First-principles data

We ran HSE06 on TlFeO₂ (No. 4) and found that its calculated energy band gap is 3.07 eV.
We ran HSE06 on Cu2ZrO4 (I41/a) and found that its net spin moment is 0.29 μB per atom.
When Co21Ga2B6 (Fm-3m) is calculated with r²SCAN, the E_form is -0.11 eV/atom.
We ran HSE06 on ThVO₄ (No. 14) and found that its calculated minimum direct band gap is 2.65 eV, its mass density is 7.39 g cm⁻³ and its energy above the convex hull of competing phases is 73 meV per atom.
We ran r2SCAN+rVV10 on LaCuSiTe4 (Cmm2) and found that its mass density is 5.76 g cm⁻³, its energy above the convex hull of competing phases is 44 meV per atom and its cohesive energy per atom is 4.03 eV/atom.
When AlSbSiO6 (P321) is calculated with r2SCAN+rVV10, the cell volume per atom is 9.1 Å3/atom.
We ran HSE06 on VSiSe3 (R-3) and found that its calculated energy band gap is 1.80 eV.
When Re₃Tc₅OsGe (No. 31) is calculated with r²SCAN, the E_form is -0.05 eV/atom.
We ran r²SCAN on FeAlGe₂ (No. 129) and found that its net spin moment is 0.00 μB per atom.
When LaRuBeZn (No. 51) is calculated with r2SCAN+rVV10, the E_form is -0.25 eV/atom.
We ran r2SCAN+DMFT on the frontier bands at 600 K, paramagnetic on AlV₃O₆ (No. 206) (bands: r2scan, kelvin: 600) and found that its paramagnetic band gap from DMFT on the frontier bands is 1.5 eV and its persistent on-site moment m_loc with the frontier bands treated in DMFT is 2 Bohr magnetons.
When Zr₁₈Nb₅Mo₃Co₂ (No. 187) is calculated with r²SCAN, the bulk modulus K is 124 GPa.
When MgTe (F-43m) is calculated with an optimally tuned hybrid (PBE-based, with a spin-orbit correction), the calculated direct–fundamental bandgap difference (optimally tuned hybrid functional) is 0.00 eV.
When GaAl(AsO4)2 (P21/m) is calculated with HSE06, the net spin moment is 0.00 μB per atom.
We ran r²SCAN on CaMnGe (No. 189) and found that its E_form is -0.52 eV/atom.
We ran r²SCAN on the (21̄1̄3) Pd₆VSe₂S₆ surface (No. 146) (remark: may be polar) and found that its specific surface energy is 0.69 J/m².